1. near-interface As-Ga3 dangling bond for HfO2 on GaAs(110), 1.2 Å into the GaAs from interface 2, the lower (110) face of GaAs against HfO2, total charge +1, reaction: As-H + H in a bond of the channel → bare As + H2: DFT-r2SCAN (remark: one path at one site in one model; the bonds that change differ from those named; the H2 is bound to the site; the end is hardly a minimum; the products have a lower arrangement; a lower spin state wasn't relaxed; not checked against measurements) energy of the reaction end point, taking the isolated charge-neutral dangling bond plus H2(g) plus a hole at the GaAs VBM as zero 0.74 eV
2. DB_As (back bonds to two Ga) near the interface between Al2O3 and (001)-oriented GaAs with As termination, 0.7 Å into the GaAs from interface 1, the upper As-terminated (001) face of GaAs against Al2O3, total charge +1, reaction: As-H + H in a bond of the channel → bare As + H2: HISS (remark: one path at one site in one model; the bonds that change differ from those named; an end point may not be fully relaxed; not checked against measurements) energy of the reaction end point, taking the isolated charge-neutral dangling bond plus H2(g) plus a hole at the GaAs VBM as zero -1.11 eV